Crystal, Symmetry, Case, Method, Mean distance to the nearest neighbour [Å], Shortest distance from V to its first shell of neighbours [Å], Longest distance from V to its first shell of neighbours [Å]
VTaN2, No. 174, shear strain of +3.6% between the [1-100] and [11-20] directions, DFT-PBEsol, 1.968, 1.890, 2.099